First-principles data

MACE-MPA-0 (machine-learned potential) gives neutral antisite Cu on the Ni sublattice (Cu_Ni) (site 3 of 3) in Ni₃Au₂CuSn₂ [#6] (32-atom cell, from the pure elements) a defect formation enthalpy ΔH_f of 0.07 eV. PET-OMat-S (machine-learned potential) gives Ba₄CrCuF₁₂ [#12] a highest zone-center phonon frequency of the computed cell of 548.2 cm⁻¹. DFT-r2SCAN gives NbRu₃Ge₂(110) surface [#123] (8.5 Å film) an E_surf of 1.60 J m⁻². HISS+SOC predicts that RaAs₂O₆(11-20) surface [#162] (9.9 Å film) has a calculated E_g (direct) of 5.817 eV. PBEsol+DMFT predicts that Ta₂NbP₃(10-10) surface [#155] (4.9 Å film) has a highest long-lived on-site d-electron moment in the paramagnetic (PM) phase of 0.170 Bohr magnetons, a largest instantaneous d-shell magnetic moment of 1.719 Bohr magnetons and a quasiparticle mass renormalization of 1.044. DFT (LDA) gives MnZnSnO₄ [#74] a density of states N(E) averaged over approximately E_F ± 0.4 eV of 0.202 states/eV per atom and a largest on-site spin moment of 4.235 Bohr magnetons. TM predicts that Hf₂N₂O [#139] has a calculated largest gap near E_F of 2.001 eV and a calculated HOMO-LUMO gap of 2.001 eV. DFT-HSE06 predicts that Ba₂IrO₄(100) surface [#139] (6.0 Å film) has a vacuum work function of 3.51 eV. DFT-r2SCAN gives W at the Fe position (W_Fe) in tetrataenite (NiFe) (1 in 16) an energy of substitution of 0.87 eV. N12 predicts that MgTiPdIn [#99] has a density of states N(E) averaged over approximately E_F ± 0.4 eV of 0.833 states/eV per atom. r2SCAN+SOC predicts that ThCd₂(10-11) surface [#191] (15.9 Å film) (remark: doubtful) has a density of states N(E) averaged over approximately E_F ± 0.2 eV of 0.694 states/eV per atom. DFT-r2SCAN gives the (001) surface of Ta2RuPt [C2/m] (4.8 Å film) an E_surf of 2.16 J m⁻².